crystal; space group; theory; remark; formation energy [eV/atom]
NiGaSb; R-3m; PET-OMat-S (machine-learned potential); -; -0.20
Ti4AuCu; P4/mmm; hybrid DFT (HSE06); doubtful: it includes the strain energy of another functional's geometry; -0.23
LaZnAl; Imm2; hybrid DFT (HSE06); doubtful: it includes the strain energy of another functional's geometry; -0.50
GeZr4S3Se7; P3m1; vdW-DF2; -; -1.23
TaAlSeCl4; C2; r2SCAN+SOC; -; -1.08
YAsO2S; P3m1; hybrid DFT (HSE06); -; -1.85
SrYZn; P4/nmm; MS-B86bl; doubtful: it includes the strain energy of another functional's geometry; -0.08
BaSrTiS4; P21/m; hybrid DFT (HSE06); -; -2.01
BaInSiF; P4/nmm; DFT (r2SCAN); -; -1.72
WPtCu; P4/nmm; DFT-PBEsol; -; -0.16
KNaSe6At2; R3; r2SCAN+D3(BJ)-ATM+SOC; doubtful: it includes the strain energy of another functional's geometry; -0.23
ScTiIr2; Cmmm; rev-vdW-DF2; -; -0.91
Al8Cu3Ir; P422; DFT-PBEsol; -; -0.30
Ba4SnP; P4/mmm; MS2; -; -0.76
TaCuAl; P-62m; DFT (r2SCAN); -; -0.12
CuZn2AlS4; I-4; DFT (r2SCAN); -; -0.99
CdAu5Al; P4/mmm; OFR2; -; -0.22
Pb3Zn3Se5Te; P3m1; DFT-PBEsol; -; -0.39
Mg2Cd2Zn2Se3S3; P1; DFT (r2SCAN); -; -1.08
NaInTe2; C2; DFT (LDA); doubtful: it includes the strain energy of another functional's geometry; -0.50
Ni2Ga2Al; P-3m1; hybrid DFT (HSE06); doubtful: it includes the strain energy of another functional's geometry; -0.56
BaPbSn2F8; Imm2; WC; doubtful: it includes the strain energy of another functional's geometry; -2.63
Sc3In4Si2; P-62m; PET-MAD-S 1.6 (machine-learned potential); -; -0.32
Ti2PtPdCu2Al2; P-4m2; SCAN; -; -0.81